Simulation summary

[DFT (r2SCAN)] titanium vanadium indium carbide TiV3In2C2 (space group No. 156), Mn substituting for Ti (Mn_Ti), 1 in 4: DOS within ~0.4 eV of E_F = 0.570 states/eV per atom, electron spin polarization in an energy window around E_F = -1.05 %, M_tot per cell = 3.36 Bohr magnetons, maximum atom-resolved spin moment = 2.961 Bohr magnetons
[PBEsol+DMFT] B2 NiMn (space group No. 221): maximum dynamically screened moment of a d shell in the paramagnetic state = 3.538 Bohr magnetons, largest instantaneous d-shell moment m_inst = 3.688 Bohr magnetons
[r²SCAN+D3(BJ)] Zr2S3Se (space group C2/m), sheet, 1 layer: calculated bandgap = 1.24 eV
[DFT-LDA] Mg6ZnAl intermetallic (space group No. 187), Sn substituting for Al (SnAl), 1 in 6: DOS within ~0.4 eV of E_F = 0.359 states/eV per atom
[hybrid DFT (HSE06)] cadmium tin sulfide Cd4SnS5 (space group No. 139), (110) surface, 10.9 Å film: calculated bandgap = 0.68 eV
[rMS-RPBEl] Ti2NbRh3 intermetallic (space group No. 123), (110) surface, 8.2 Å film: E_vac − E_F = 4.09 eV
[DFT (PBEsol)] Cs2CoS2F (space group No. 164), neutral Co antisite on the S site (CoS), 24-atom cell (remark: doubtful): M_tot per cell = 0.125 Bohr magnetons, maximum atom-resolved spin moment = 0.057 Bohr magnetons
[DFT (PBEsol)] CdHg3SeS3 (space group No. 160): V/N = 26.2 A^3/atom